We ran HSE06 on CaPt3P (space group P4mm) and found that its theoretical band gap is 0.00 eV. In experiments on CaPt3P (antiperovskite-based tetragonal, P4/nmm), the band gap is 0 eV (a metal, no gap).
We ran MS-PBEl on LuNiSiN (space group P4/nmm) and found that its density of states within about 0.2 eV of the Fermi level is 0.305 states/eV per atom.